r2SCAN+rVV10 run on wurtzite AlN with Mg on 25% of the cation sites and Sn on 25% of the cation sites, stress-free, one quasi-random Al24Mg12Sn12N48 cell, single domain finished: clamped-ion term e33^(0) = -0.44 C/m², e33, ionic part = 2.05 C/m², clamped-ion C33 = 390 GPa
r2SCAN+rVV10 run on wurtzite AlN with La on 33.3% of the cation sites, (0001) film at +3% biaxial strain, one quasi-random Al32La16N48 cell, single domain finished: clamped-ion term e33^(0) = -0.62 C/m², e33, ionic part = 2.03 C/m², clamped-ion C33 = 320 GPa
r2SCAN+rVV10 run on polar orthorhombic (Pca21) Hf0.5Zr0.5O2 with Ca on 3.12% of the cation sites and compensating vacancies on 1.56% of the O sites, (001) film at -1% biaxial strain, one quasi-random Zr16Hf15CaO63 cell, single domain, axis 1 the long one and 3 along the polarization as counted from fluorite finished: clamped-ion term e33^(0) = 0.62 C/m², e33, ionic part = -1.72 C/m², clamped-ion C33 = 439 GPa
r2SCAN+rVV10 run on wurtzite-structure GaN containing 6.25 at.% magnesium and 2.08 at.% molybdenum relative to total cations, zero stress, one Ga44Mg3MoN48 special quasirandom structure (SQS), single-domain finished: clamped-ion term e33^(0) = -0.83 C/m², e33, ionic part = 1.69 C/m², clamped-ion C33 = 447 GPa
r2SCAN+rVV10 run on wurtzite GaN doped with 16.7% In on the cation sites, (0001) film, +2% biaxial strain, one Ga40In8N48 SQS, single-domain finished: clamped-ion term e33^(0) = -0.78 C/m², e33, ionic part = 1.93 C/m², clamped-ion C33 = 403 GPa
r2SCAN+rVV10 run on wurtzite AlN with Mg on 25% of the cation sites and Ta on 12.5% of the cation sites, (0001) film at +2% biaxial strain, one quasi-random Al30Mg12Ta6N48 cell, single domain finished: clamped-ion term e33^(0) = -0.33 C/m², e33, ionic part = 3.13 C/m², clamped-ion C33 = 370 GPa
r2SCAN+rVV10 run on Al,Nb-codoped polar orthorhombic HfO2 (Pca2₁) with 6.25% Al and 6.25% Nb on the cation sites, zero stress, single Hf28Al2Nb2O64 SQS, single domain, axis 1 ∥ long axis, axis 3 ∥ P (fluorite reference) finished: clamped-ion term e33^(0) = 0.59 C/m², e33, ionic part = -2.16 C/m², clamped-ion C33 = 460 GPa
r2SCAN+rVV10 run on Gd,Nb-codoped polar orthorhombic ZrO2 (Pca2₁) with 12.5% Gd and 12.5% Nb on the cation sites, zero stress, single Zr24Gd4Nb4O64 SQS, single domain, axis 1 ∥ long axis, axis 3 ∥ P (fluorite reference) finished: clamped-ion term e33^(0) = 0.65 C/m², e33, ionic part = -3.09 C/m², clamped-ion C33 = 414 GPa
r2SCAN+rVV10 run on wurtzite-structure GaN containing 12.5 at.% lithium and 25 at.% titanium relative to total cations, zero stress, one Ga30Ti12Li6N48 special quasirandom structure (SQS), single-domain (remark: functionals disagree widely) finished: clamped-ion term e33^(0) = -0.95 C/m², e33, ionic part = 2.33 C/m²
r2SCAN+rVV10 run on Ca-substituted polar orthorhombic HfO2 with Ca on 3.12% of cation sites and 1.56% of the O sites vacant to compensate it, biaxially strained (-3%) (001) film, one Hf31CaO63 special quasi-random supercell, monodomain state, direction 1 the long axis and direction 3 the polar axis, with P measured from fluorite (remark: functionals disagree widely) finished: clamped-ion term e33^(0) = 0.64 C/m², e33, ionic part = -1.12 C/m²
r2SCAN+rVV10 run on Sr-substituted polar orthorhombic ZrO2 with Sr on 3.12% of cation sites and 1.56% of the O sites vacant to compensate it, biaxially strained (0%) (111) film, one Zr31SrO63 special quasi-random supercell, monodomain state, direction 1 the long axis and direction 3 the polar axis, with P measured from fluorite finished: clamped-ion term e33^(0) = 0.61 C/m², e33, ionic part = -2.22 C/m², clamped-ion C33 = 411 GPa
r2SCAN+rVV10 run on wurtzite-structure AlN containing 12.5 at.% lithium and 25 at.% silicon relative to total cations, zero stress, one Al30Si12Li6N48 special quasirandom structure (SQS), single-domain finished: clamped-ion term e33^(0) = -0.42 C/m², e33, ionic part = 1.90 C/m², clamped-ion C33 = 494 GPa
r2SCAN+rVV10 run on Mg-substituted polar orthorhombic Hf0.5Zr0.5O2 with Mg on 6.25% of cation sites and 3.12% of the O sites vacant to compensate it, biaxially strained (+2%) (111) film, one Hf15Zr15Mg2O62 special quasi-random supercell, monodomain state, direction 1 the long axis and direction 3 the polar axis, with P measured from fluorite finished: clamped-ion term e33^(0) = 0.50 C/m², e33, ionic part = -1.18 C/m², clamped-ion C33 = 423 GPa
r2SCAN+rVV10 run on polar orthorhombic (Pca21) ZrO2 with La on 6.25% of the cation sites and compensating vacancies on 1.56% of the O sites, (111) film at -1% biaxial strain, one quasi-random Zr30La2O63 cell, single domain, axis 1 the long one and 3 along the polarization as counted from fluorite finished: clamped-ion term e33^(0) = 0.62 C/m², e33, ionic part = -2.46 C/m², clamped-ion C33 = 418 GPa
r2SCAN+rVV10 run on wurtzite-structure AlN containing 16.7 at.% magnesium and 16.7 at.% titanium relative to total cations, (0001) film, +3% biaxial strain, one Al32Mg8Ti8N48 SQS, single-domain (remark: functionals disagree widely) finished: clamped-ion term e33^(0) = -0.35 C/m², e33, ionic part = 3.48 C/m²
r2SCAN+rVV10 run on polar orthorhombic Hf0.5Zr0.5O2 whose cation sites are 12.5% La and 6.25% Ge, with 3.12% of the O sites vacant to compensate, zero stress, single Hf13Zr13La4Ge2O62 SQS, single domain, axis 1 ∥ long axis, axis 3 ∥ P (fluorite reference) finished: clamped-ion term e33^(0) = 0.47 C/m², e33, ionic part = -0.96 C/m², clamped-ion C33 = 406 GPa